Simulation summary

With LAK + Landauer transport, we obtain for interstitial C at the asymmetric 53° grain boundary (12 -10 -2 3)/(-4 -6 10 13) in hcp Ru (site ranked 1 of 123 from the most stable by a learned potential, 0.77 solute atoms per nm²) (remark: the same calculation in r2SCAN missed its lab check on pure metals' clean boundaries) an additional specific resistance due to the solute of -0.006 fΩ m², an area-normalized resistance of 0.789 fΩ m², an average reflection probability of electrons arriving from the (12 -10 -2 3) grain of 52.0 %, an average reflection probability of electrons arriving from the (-4 -6 10 13) grain of 59.2 % and a ballistic Landauer conductance per unit area of 0.7049 ×10¹⁵ S/m².